Simulation summary

compound; space group; system; theory; remark; result
alpha-carbon tetrafluoride; -; at 4 GPa; BEEF-vdW; -; lowest zone-center optical phonon frequency (negative if imaginary) 71.46 cm⁻¹
HgCd₃S₄; P-4m2, no. 115; on the lattice of HgZn3S4; LDA; -; calculated band gap 0.71 eV
TiS2; P21/c; -; PBEsol+DMFT; -; "maximum dynamically screened moment of a d shell in the paramagnetic state 0.000 Bohr magnetons; largest instantaneous d-shell magnetic moment 1.433 Bohr magnetons"
ZnHfO3; R-3; -; HSE06; -; calculated band gap 5.65 eV
AuRhO₂; R-3m, no. 166; -; PET-OMAD-S (machine-learned potential); -; "elastic constant C44 39.61 GPa; Voigt-Reuss-Hill Poisson ratio ν_VRH 0.386; aggregate compressional wave velocity V_P 4.677 km/s; transverse elastic wave velocity in the polycrystal 2.016 km/s; θ_D from elastic constants 292.9 K"
AlNbPt₂; P4/mmm, no. 123; -; r²SCAN; without LO-TO splitting; highest phonon wavenumber at q = 0 (without LO–TO splitting) 328 cm⁻¹
Ta₂MoO₈; Cmm2, no. 35; on the lattice of V2MoO8; HSE12; -; calculated band gap 3.32 eV
Rh₂CuIn₃; Cmmm, no. 65; -; HSE06; -; volume 16.6 A^3/atom
ZrNbW₂Ge₂; P4mm, no. 99; -; PET-OMAD-S (machine-learned potential); doubtful: the cell is unstable against strain in DFT; "elastic constant C11 210.8 GPa; elastic constant C12 240.0 GPa; elastic constant C13 97.58 GPa; elastic constant C33 369.3 GPa; elastic constant C44 54.59 GPa"
Sr₂Y₂NaAgSe₆; Amm2, no. 38; -; HSE06; -; calculated lowest direct band-gap energy E_dir 2.517 eV
HfSnS₄; P2/m, no. 10; -; r²SCAN+D3(BJ); -; "max. Γ phonon freq. (computed cell) 339.2 cm⁻¹; ΔE_mix vs. P-3m1 HfS₂ and P-3m1 SnS₂ 59.96 meV/atom"
BaSrLaHfO₆; Cm, no. 8; -; OFR2; -; volume 15.8 A^3/atom